Computed values

HfVCN (P4/mmm, tetragonal); SevenNet-l3i5 (machine-learned potential); Hill-averaged shear modulus G_H 154.9 GPa; Hill Young's modulus E_H 396.8 GPa; C11 525.4 GPa; C12 246.2 GPa; C13 130.6 GPa; C33 646.2 GPa